Simulation summary

## Be3O4Sr (P-62c), (10-11)-oriented surface
the study of adsorption in HSE06 (starting from r²SCAN's structures) results
adsorption energy of NH3 by HSE06: -1.66 eV

## Ho2PbTe4 (P2/m)
HSE06 hybrid DFT results
remark: 4f levels left out
theoretical band gap: 1.74 eV

## Al6CoFe5 (P2/m), (001)-oriented surface
r2SCAN meta-GGA results
surface energy: 1.87 J/m2

## ScSbS3 (P21/m)
r²SCAN+rVV10 results
density: 3.76 g/cm³
energy above competing phases: 48 meV/atom
cohesive energy: 4.47 eV/atom

## ordered Mg0.25Zn0.75Te (I-42m), (110)-oriented surface, against: ZnTe
band alignment (HSE06, as a correction to r²SCAN+rVV10) results
barrier for electrons from ZnTe by HSE06: -0.07 eV
barrier for holes from ZnTe by HSE06: 0.20 eV
limiting barrier from ZnTe by HSE06: -0.07 eV

## Ge2LaMgNi2 (P-3m1), (0001)-oriented surface, spin polarisation off
r2SCAN meta-GGA results
surface energy: 1.44 J/m2

## Ga2Mg2N4Sr (Cm), (30-1)-oriented surface
r2SCAN meta-GGA results
remark: may be polar
surface energy: 1.30 J/m2

## Al31RuO48 (R3)
r2SCAN meta-GGA results
remark: the magnetic order is undecided
largest atomic moment: 0.62 μB
magnetisation: 0.02 T
lead of parallel spins over the best other order: 0.0 meV per magnetic atom